Computed values

Platinum incorporated on the germanium sublattice in argutite (germanium dioxide) (charge +1, spin 1/2, about D2h symmetry, nucleus: Ge with 6 O at 1.87 to 1.93 Å, 3.47 Å from the atom with the most spin, mean of 4 alike) was studied in HSE06 hybrid DFT, where its germanium-73 quadrupole coupling constant (QCC) equals 18.8 MHz, its electric field gradient asymmetry parameter equals 0.78, its ∫(ρ↑ − ρ↓) dV over the atom's Voronoi cell equals -0.001 electrons and its integrated p spin density inside the atomic PAW sphere equals -0.001 electrons.

Within HSE06 hybrid DFT, germanium incorporated on the silicon sublattice neighboring a copper interstitial defect in low quartz (silica) (charge +2, spin 1/2, about C1 symmetry, nucleus: Ge with 4 O at 1.68 to 1.81 Å, part of the defect, 2.84 Å from the atom with the most spin) is found to have a germanium-73 quadrupole coupling constant (QCC) of -52.5 MHz, an electric field gradient asymmetry parameter of 0.83, a ∫(ρ↑ − ρ↓) dV over the atom's Voronoi cell of 0.000 electrons, a s-projected spin magnetization within the atom's PAW sphere of -0.001 electrons and an integrated d spin density inside the atomic PAW sphere of -0.001 electrons.